Calculated properties

K2SrSiO4 [I-42m] / DD-RSH-CAM / calculated smallest direct gap: 7.256 eV
GaAl₂B₂As₅ [R3m, No. 160] / DFT-r2SCAN / calculated smallest direct gap: 0.628 eV
MgP2 [Pna21] / DFT-HSE06 / calculated smallest direct gap: 2.369 eV
Ag₂CdSiSe₄ [I4̄2m, No. 121], -1% [001] uniaxial strain / B3LYP+SOC / calculated smallest direct gap: 1.464 eV / energy relative to the unstrained cell: 0.270 meV/atom / uniaxial stress, positive in tension: -0.320 GPa